Simulation summary

Compound & Symmetry & System & Method & Remark & Result \\
\hline
a-HfO2 with a surface OH coverage of 6.7 per nm² & - & reaction C3H7O* + H* → iPrOH at a full inhibitor layer of isopropanol (bound by iPrOH + OH* → C3H7O* + H2O; 5.0 per nm²), 1.19 nm² of surface per supercell & HSE06-D3(BJ)//r²SCAN+rVV10 & r2SCAN+rVV10 missed its lab check on layers' densities and losses; one patch of a glass that a learned potential made & energy barrier 0.57 eV; reaction energy excluding product desorption 0.18 eV; ΔE_r (gaseous product desorbed) 1.14 eV; product desorption energy 0.96 eV \\
amorphous Ga-Zn-O with Ga:Zn = 1:1 & - & metal atom (of those within 4 Å) whose 1s level changes most at interstitial H (charge +1) & HSE06 on r²SCAN geometries & such values missed their lab check; a learned potential made the glass; some sites include a lasting rearrangement of the glass & mean absolute ⁷¹Ga quadrupolar coupling constant C_Q over 5 sites where that atom is Ga 16.4 MHz; ⁷¹Ga QCC magnitude (C_Q), min. of 5 sites where the metal is Ga 4.9 MHz; absolute ⁷¹Ga C_Q (highest of 5 sites where that metal is Ga) 25.9 MHz; ⁷¹Ga NMR C_Q magnitude spread (1σ, 5 sites where that atom is Ga) 8.0 MHz \\
reaction Mo(N(CH3)2)* → Mo* + N(CH3)2* on Si-terminated tetragonal MoSi2(112) & - & - & harmonic transition-state theory on RPBE//rev-vdW-DF2 & the saddle has no imaginary mode on a rigid slab; the barrier may be too low, as DFT didn't follow the whole path & log10(k_1/s⁻¹), forward step, T = 200 °C 2.0; log10(k_1/s⁻¹), forward step, T = 300 °C 3.9; log10(k_1/s⁻¹), forward step, T = 400 °C 5.2; log10 of the reverse reaction rate per site in s⁻¹ at unit coverages and 300 °C 3.9 \\
InF3 (01-12) surface & - & reaction In* + F* + Hhfac(g) → In(hfac)* + HF(g) at a top In atom (originally bonded to 6 F), periodic surface cell, 1.17 nm² in area & ωB97M-V//r²SCAN+rVV10 & not checked against measurements & reaction energy for uptake of the ligand -0.43 eV \\
single Cu adatom on W(110) with Au in a quarter of its top layer & - & - & transition-state theory on RPBE with r²SCAN+rVV10's prefactor & not checked against measurements; the added element's arrangement is assumed; the prefactor is assumed, and may be tenfold off & rate per path of the adatom exchange mechanism with a surface-layer atom at 25 °C 370000 s⁻¹; rate per path of the adatom exchange mechanism with a surface-layer atom at 100 °C 8.5e+06 s⁻¹; rate per path of the adatom exchange mechanism with a surface-layer atom at 250 °C 3e+08 s⁻¹; rate per path of the adatom exchange mechanism with a surface-layer atom at 400 °C 2.1e+09 s⁻¹ \\
CrOBr2⁻ formation by electron attachment to gas-phase CrOBr3 with loss of a neutral bromine atom & - & - & ωB97M-V//ωB97X-D3(BJ) & not checked against measurements; unsure, as CCSD(T) disagrees & 0 K thermochemical threshold energy -1.85 eV \\
gas-phase dissociative electron attachment e⁻ + SiH2(OMe)2 → SiH2(OMe) + OCH3⁻ & - & - & r²SCAN-D4//ωB97X-D3(BJ) & not checked against measurements & 0 K thermochemical threshold energy 3.29 eV \\
3C-SiC (F-43m) with In on 0.926% of the C sites (4.5×10²⁰ cm⁻³) & - & periodic array of neutral dopants, at the undoped r2SCAN lattice, no spin-orbit coupling & DFT-r2SCAN & not checked against measurements & band velocity relative to the undoped band's (corrected for the array's band folding, valence band, at the level that one hole per dopant would reach) 0.96; spectral weight retained by the unfolded valence band at the level one hole per dopant would reach 84 %; share of the band on In (valence band, at the level that one hole per dopant would reach) 0.3 %; share of the band on the replaced atom before doping (valence band, at the level that one hole per dopant would reach) 0.7 % \\
alpha-germanium & - & Sn_Ge–H_i, μ_tot(q = +1) = 0 μB, μ_tot(q = 0) = 1 μB, q = +1 in a metastable atomic configuration & DD-r²SCAN & one charge is never the lowest (negative U); the pair isn't bound at some charges; one charge would lose its carrier to a band; such values missed their lab check & lattice relaxation energy in charge state +1, starting from the relaxed structure of charge state 0 0.04 eV; Huang–Rhys factor on the q = +1 potential energy surface, starting from the q = 0 structure 3.1; 1D effective phonon energy ħΩ, charge +1, +1/0 CCD 12 meV; lattice relaxation energy in charge state 0, starting from the relaxed structure of charge state +1 0.05 eV; Huang–Rhys factor on the q = 0 potential energy surface, starting from the q = +1 structure 3.9; 1D effective phonon energy ħΩ, charge 0, +1/0 CCD 13 meV \\
pair of neutral P and S atoms in vacuum & - & lowest electronic state found, relative to the separated-atom limit & scalar-relativistic Hartree-Fock & not checked against measurements & pair potential V(r) at r = 0.125 Å 12011.0 eV; pair potential V(r) at r = 0.15 Å 8779.1 eV; pair potential V(r) at r = 0.2 Å 5083.4 eV; pair potential V(r) at r = 0.25 Å 3197.4 eV; pair potential V(r) at r = 0.3 Å 2165.0 eV; pair potential V(r) at r = 0.35 Å 1566.7 eV \\
OH-terminated amorphous SiO2 (4.1 OH/nm²) & - & reaction O-H* + SiH3(NEt2) → O-SiH3* + HNEt2 (first ligand exchange), slab model with a 1.45 nm² lateral cell & r²SCAN+rVV10 & one patch of a glass that a learned potential made & zero-point correction to the activation barrier (from an intermediate) 0.08 eV; zero-point energy correction to the transition-state energy relative to the separated reactants 0.10 eV; ΔE_ZPE of adsorption, prior to reaction -0.02 eV; change in zero-point energy from the separated reactants to the separated products 0.01 eV \\
D513 Ni2Al3(11-20) under a thin melt-quenched TiN layer & - & layer areal density 44 atoms/nm², average of 2 samples, 135 Å² in-plane cell & r²SCAN + Boltzmann transport & this method missed its lab check on pure metals; a learned potential made the layer; so thin a layer can crystallize, which makes the result depend on the cell & complement of the specularity parameter, 1 - p (0 for specular scattering) 0.826; resistivity increase due to surface scattering times film thickness, per surface, for thick films, averaged over the direction of current flow 25.12 μΩ cm nm; (ρ_film − ρ_0)·t/2 for a thick film with two identical surfaces, j ∥ [0001] 31.24 μΩ cm nm; (ρ_film − ρ_0)·t/2 for a thick film with two identical surfaces, j ∥ [1-100] 19.01 μΩ cm nm \\
pair of neutral Si and Ir atoms in vacuum & - & lowest-energy electronic solution found, head-on encounter, energy as E_CM & scalar-relativistic LDA & not checked against measurements & minimum interatomic separation R_min in a collision at 1000 eV 0.569 angstrom; minimum interatomic separation R_min in a collision at 3000 eV 0.3993 angstrom \\
F_O in amorphous In-Ga oxide (In:Ga = 2:1) & - & site: O, original bonds: In 2.16/2.17/2.25/2.30 Å, Fermi level: CBM, reference states: ½F2 and ½O2 & DD-PBE0 & a learned potential made the glass; not checked against measurements; one site in one model; may include the glass's own relaxation; includes a lasting rearrangement of the glass & E_form, charge state -1 1.12 eV \\
the reaction cyclo[C(CHCH2)CHCH(O)CHCHCH]* + O* → cyclo[C(CCH2)CHCH(O)CHCHCH]* + OH* on Mo(111) & - & - & harmonic transition-state theory on optB88-vdW//rev-vdW-DF2 & the same calculation in rev-vdW-DF2 missed its lab check on barriers & log₁₀(k_1/s⁻¹), forward step, per site with θ = 1 for each adsorbed reactant, T = 200 °C 2.3; log₁₀(k_1/s⁻¹), forward step, per site with θ = 1 for each adsorbed reactant, T = 300 °C 4.1; log₁₀(k_1/s⁻¹), forward step, per site with θ = 1 for each adsorbed reactant, T = 400 °C 5.4; log10 of the reverse reaction rate per site in s⁻¹ at unit coverages and 300 °C 10.2 \\
O in place of one Co atom 0.1 Å below the Co/Si-terminated CoSi(100) surface & - & O relaxes off the site & r²SCAN+rVV10 on rescaled rev-vdW-DF2 geometries & the same calculation in rev-vdW-DF2 missed its lab check on pure metals; the slab may have a lower magnetic state & impurity segregation energy, E(this site) − E(same site type 4.3 Å deep) -3.33 eV \\
amorphous Ga-Zn-O (Ga:Zn = 1:5) & - & - & DD-RSH-CAM (Thomas-Fermi range) & a learned potential made the glass; this method's gaps are too wide, to judge by measurements; larger cells give narrower gaps & calculated band gap including tail states 4.42 eV \\
adsorbed copper cluster of 2 atoms on clean α-Al2O3(0001) & - & lowest-energy isomer identified, without surface reaction & DFT-PBEsol & the same calculation in r2SCAN+rVV10 missed its lab check; the flat form isn't level & cluster binding energy per atom vs. separated adatoms on the surface (positive = bound) 1.13 eV; detachment energy of one atom to an isolated adatom 2.26 eV; E/atom above the bulk metal 1.75 eV; E_b/n relative to isolated gas-phase atoms (positive = bound) 2.33 eV \\
Pca2_1 HfO2(111) ferroelectric capacitor with Ir(111) electrodes under short-circuit boundary conditions & - & single-domain slab with 6 cation planes, fcc iridium strained to fit it, atomically abrupt interfaces, polarization measured from the cubic fluorite structure & TASK on r²SCAN+rVV10 geometries & not checked against measurements & E_⊥ in the film (normal to the film plane, negative if opposing P) 1.0 MV/cm \\
Ag in place of one Ru atom 4.2 Å below the Ru/Si-terminated CsCl-type RuSi(110) surface & - & - & RPBE on rescaled rev-vdW-DF2 geometries & the same calculation in rev-vdW-DF2 missed its lab check on pure metals; run without spin, though it may be magnetic & substitutional energy of Ag at the Ru site (μ_Ag and μ_Ru from the pure solids) 3.16 eV \\
β-Si3N4(0001) with 6.0 OH and 6.0 NH per nm² & - & MoF6 adsorbed, 1.50 nm² cell, gas at 10 Pa & transition-state theory on rev-vdW-DF2//r²SCAN+rVV10 & not checked against measurements; includes a surface proton's move; the slab has a lower form & lg θ_eq for molecular adsorption at 250 °C, with no reactions considered -9.9 \\
La-doped tetragonal (P42/nmc) Hf0.5Zr0.5O2 with La on 12.5% of cation sites and compensating vacancies on 3.12% of O sites & - & unstressed, disorder represented by a single Hf14Zr14La4O62 quasirandom cell & r²SCAN+rVV10 & the tetragonal cell is distorted, and is tetragonal only on average & cell volume divided by the number of cation sites 34.50 Å³ \\
clean Cu(111) & - & reaction MoO2Cl2 → MoO2Cl* + Cl* at a full inhibitor layer of butylphosphonic acid (bound by BuPO3H2 → PC4H10O3* + ½ H2; 5.4 per nm²), at a gas pressure of 10 Pa, in a 1.48 nm² simulation cell & transition-state theory on rev-vdW-DF2//r²SCAN+rVV10 & not checked against measurements; from a constrained structure, not a true saddle; includes a rearrangement of the surface; the inhibitors move aside, over an unknown barrier; the product can fall back, so it assumes a further step that takes 1 s; the top may be a constrained point on the way into the layer; with estimated vibrations & log10 of the site-normalised net rate (s⁻¹) at 250 °C, parallel reactions not considered -22.2; log10 of the site-normalised net rate (s⁻¹) at 400 °C, parallel reactions not considered -20.1; log10 of the site-normalised net rate (s⁻¹) at 550 °C, parallel reactions not considered -18.8 \\
Si & Fd-3m & interstitial Fe at the 90° Shockley partial, Burgers vector 1/6⟨112⟩, line along ⟨110⟩, glide plane (111), core structure: glide set, with the double-period reconstruction, one defect per 15.4 Å of line & DFT-r2SCAN & - & d_min(Fe–X) in bulk, X = any neighboring atom, charge state +1 2.41 angstrom; Löwdin atomic charge on Fe in the bulk (q = +1) 0.77 e; local magnetic moment of Fe in the bulk host, charge state +1 (Hirshfeld partitioning) 2.46 μB \\